Computed values

ScRh2CoB (P4/mmm), Mn substituting for Rh, 1 in 12 by BEEF-vdW (remark: doubtful: it includes the strain energy of another functional's geometry) → energy of substitution 1.0 eV
barium silicide BaSi₂ (P4₃32), Al_Si center, 1-in-32 replacement by DFT-r2SCAN → cell parameter a 6.750 angstrom, mean distance between the dopant and its 3 nearest neighbours 2.512 angstrom, change in average atomic volume 0.561 %
Ge₃Si₄ (I-4m2), neutral v_Si center (site 2 of 4), 28 atoms per supercell by DFT-r2SCAN → avg. 1NN radial relaxation around the defect (+ outward, − inward) -0.169 angstrom, largest displacement magnitude among host-lattice atoms 1.121 angstrom
TiWB2 (Amm2), (110) surface, 5.5 Å film by WC → DOS near E_F (about ±0.2 eV) 0.542 states/eV per atom